| Formula | Space group | System | Method | Remark | Surface energy [J/m2] |
|---|---|---|---|---|---|
| RuTa₃W₂(110) surface | P4/mmm | 9.0 Å thick | PET-OMAD-S (machine-learned potential) | - | 3.00 |
| AuCuSn(110) surface | F4̄3m | 8.6 Å thick | r²SCAN | - | 0.82 |
| MoN₂V(112̄0) surface | P6̄m2 | 8.4 Å thick | r²SCAN | - | 2.74 |
| Pd₃Ti(100) surface | I4/mmm | 5.8 Å thick | HSE06 | doubtful: it includes the strain energy of another functional's geometry | 1.95 |
| AlB₂ (aluminium diboride) | P6/mmm | (101̄1) surface, 14.2 Å thick | HISS | doubtful: it includes the strain energy of another functional's geometry | 1.65 |
| Mg₃Y₂(110) surface | P4/mmm | 5.3 Å thick | PET-MAD-S 1.6 (machine-learned potential) | - | 0.90 |
| TiZn3 | P63/mmc | (0001) surface, 4.3 Å film | PET-OMAD-S (machine-learned potential) | - | 1.48 |
| La2Au | Pnma | (001) surface, 18.8 Å film | r²SCAN | - | 0.82 |
| PdAg2GaF6 | P-1 | (110) surface, 12.9 Å film | HSE12s | doubtful: it includes the strain energy of another functional's geometry | -0.03 |
| C₃Nb₄V₂(101̄0) surface | P31m | 13.7 Å thick | HISS | doubtful: it includes the strain energy of another functional's geometry | 3.41 |
| ordered W₀.₁Mo₀.₉(110) surface | P4/mmm | 6.6 Å thick | r²SCAN | - | 3.15 |
| C₄HfMoNb₂(010) surface | C2/m | 6.3 Å thick | BEEF-vdW | doubtful: it includes the strain energy of another functional's geometry | 2.95 |
| SrZnO₂ (strontium zincate) | R3̄m | (112̄0) surface, 5.7 Å thick | vdW-DF-cx | - | 0.85 |
| SrNbO3 | R-3c | (11-20) surface, 5.7 Å film | HSE06 | doubtful: it includes the strain energy of another functional's geometry | 1.26 |
| MoV(100) surface | P4/nmm | 12.2 Å thick | GGA-PBEsol | doubtful: the cells may differ in a second way, such as a distortion that only some of them made, so their differences needn't come from the stated change | 3.46 |
| BaF₄H₂O₂Te(100) surface | Pmn2₁ | 8.2 Å thick | HSE06 | - | 0.15 |